Computed values

With DFT-r2SCAN, we obtain for La2LiMg16 (R3m) a mass per unit volume of 2.38 g/cm^3, a signed distance to the hull of all other phases (positive above) of 12 meV/atom, a cohesive energy per atom of 2.02 eV atom⁻¹ and a DOS(EF) of 0.51 per eV per atom.

Calculations on Bi2CaO6 (P-31m) with DFT-r2SCAN yield a mass per unit volume of 6.94 g/cm^3, a signed distance to the hull of all other phases (positive above) of 28 meV/atom and a cohesive energy per atom of 4.11 eV atom⁻¹.

With DFT-r2SCAN, we obtain for FeLiRhSi3 (P-3m1) a mass per unit volume of 5.94 g/cm^3, a signed distance to the hull of all other phases (positive above) of 259 meV/atom, a cohesive energy per atom of 4.54 eV atom⁻¹ and a DOS(EF) of 0.18 per eV per atom.

With DFT-r2SCAN, we obtain for Nd2Sn3Zn6 (P-62m) a mass per unit volume of 7.37 g/cm^3, a signed distance to the hull of all other phases (positive above) of 71 meV/atom and a DOS(EF) of 0.19 per eV per atom.

With DFT-r2SCAN, we obtain for AsHf2SiTe2 (P-4m2) a mass per unit volume of 8.30 g/cm^3, a signed distance to the hull of all other phases (positive above) of 52 meV/atom, a cohesive energy per atom of 4.96 eV atom⁻¹ and a DOS(EF) of 0.21 per eV per atom.

As measured, SrCoO3 (Pm-3m) has a density of 5.605 g/cm³ (perovskite, from unit-cell volume). Calculations on cubic perovskite SrCoO3 (Pm-3m) with DFT-r2SCAN yield a mass per unit volume of 5.89 g/cm^3, a signed distance to the hull of all other phases (positive above) of 93 meV/atom, a cohesive energy per atom of 4.93 eV atom⁻¹ and a DOS(EF) of 0.53 per eV per atom.

With r²SCAN+rVV10, we obtain for Sb2Sn2Sr (R-3m) a mass per unit volume of 5.88 g/cm^3, a signed distance to the hull of all other phases (positive above) of -7 meV/atom, a cohesive energy per atom of 3.40 eV atom⁻¹ and a DOS(EF) of 0.03 per eV per atom.

Experimentally, V2O5 (Pmmn) has a cohesive energy of 5.56 eV per atom. Experimentally, V2O5 (shcherbinaite, Pmmn) has a density of 3.36 g/cm³ (synthetic). With r²SCAN+rVV10, we obtain for V2O5 (P4/nmm) a mass per unit volume of 3.44 g/cm^3, a signed distance to the hull of all other phases (positive above) of 6 meV/atom and a cohesive energy per atom of 5.95 eV atom⁻¹.

With DFT-r2SCAN, we obtain for Ag2GeHgS3Se (Cm) a mass per unit volume of 5.77 g/cm^3, a signed distance to the hull of all other phases (positive above) of 14 meV/atom and a cohesive energy per atom of 2.96 eV atom⁻¹.

With DFT-r2SCAN, we obtain for BBeCo (P-62m) a mass per unit volume of 5.81 g/cm^3, a signed distance to the hull of all other phases (positive above) of 42 meV/atom and a DOS(EF) of 0.22 per eV per atom.

Calculations on Hf4Se8Zn (F-43m) with DFT-r2SCAN yield a mass per unit volume of 7.42 g/cm^3, a signed distance to the hull of all other phases (positive above) of 37 meV/atom, a cohesive energy per atom of 5.05 eV atom⁻¹ and a DOS(EF) of 0.44 per eV per atom.

Calculations on Fe6GeSb4Ta5 (P1) with DFT-r2SCAN yield a mass per unit volume of 11.49 g/cm^3, a signed distance to the hull of all other phases (positive above) of 104 meV/atom and a cohesive energy per atom of 5.21 eV atom⁻¹.

As measured, As2CdSi (I-42d) has a density of 5.117 g/cm³ (chalcopyrite, X-ray). Calculations on chalcopyrite As2CdSi (I-42d) with r²SCAN+rVV10 yield a mass per unit volume of 5.09 g/cm^3, a signed distance to the hull of all other phases (positive above) of -49 meV/atom and a cohesive energy per atom of 3.26 eV atom⁻¹.

Calculations on BCuS4Sr (P42/mnm) with DFT-r2SCAN yield a mass per unit volume of 3.02 g/cm^3, a signed distance to the hull of all other phases (positive above) of 55 meV/atom and a cohesive energy per atom of 4.33 eV atom⁻¹.

Calculations on PbSe4 (P1) with r²SCAN+rVV10 yield a mass per unit volume of 6.08 g/cm^3, a signed distance to the hull of all other phases (positive above) of 34 meV/atom and a cohesive energy per atom of 3.02 eV atom⁻¹.

Calculations on Zr5Zn3 (Im-3m) with DFT-r2SCAN yield a mass per unit volume of 6.96 g/cm^3, a cohesive energy per atom of 4.25 eV atom⁻¹ and a DOS(EF) of 0.948 per eV per atom.

With DFT-r2SCAN, we obtain for F8N3O5Ti8 (Pmmm) a mass per unit volume of 4.25 g/cm^3, a signed distance to the hull of all other phases (positive above) of 39 meV/atom, a cohesive energy per atom of 6.13 eV atom⁻¹ and a DOS(EF) of 0.25 per eV per atom.

With r²SCAN+rVV10, we obtain for CdZnSb2 (P21/c) a mass per unit volume of 6.62 g/cm^3, a signed distance to the hull of all other phases (positive above) of 10 meV/atom and a cohesive energy per atom of 2.19 eV atom⁻¹.

With r²SCAN+rVV10, we obtain for AgCsIn2Te4 (C2/c) a mass per unit volume of 5.33 g/cm^3, a signed distance to the hull of all other phases (positive above) of -1 meV/atom and a cohesive energy per atom of 3.03 eV atom⁻¹.

Calculations on As2Te2W (P3m1) with r²SCAN+rVV10 yield a mass per unit volume of 7.54 g/cm^3, a signed distance to the hull of all other phases (positive above) of 28 meV/atom and a cohesive energy per atom of 3.95 eV atom⁻¹.

Calculations on V3C8O6 (P-31m) with DFT-PBEsol yield a mass per unit volume of 3.12 g/cm^3, a signed distance to the hull of all other phases (positive above) of 83 meV/atom and a DOS(EF) of 0.26 per eV per atom.

With SCAN, we obtain for Be4GeSi (Cmmm) a mass per unit volume of 2.58 g/cm^3 and a DOS(EF) of 0.10 per eV per atom.

With r²SCAN+U, we obtain for WOF2 (I4/mcm) a mass per unit volume of 6.64 g/cm^3, a signed distance to the hull of all other phases (positive above) of 44 meV/atom and a DOS(EF) of 0.06 per eV per atom.

Calculations on AgLa3 (R-3c) with r²SCAN+rVV10 yield a mass per unit volume of 6.74 g/cm^3, a signed distance to the hull of all other phases (positive above) of 89 meV/atom, a cohesive energy per atom of 4.01 eV atom⁻¹ and a DOS(EF) of 1.18 per eV per atom.